We ran r²SCAN on the C interstitial (C_i) in ordered Ni2Ge0.5Si0.5 (#174) and found that its single-atom carbon binding energy in the host is -3.03 eV, its partial atomic volume of a single added C atom is 8.1 Å^3 and its difference in total cell magnetic moment (with minus without one interstitial C atom) is 0.00 μB.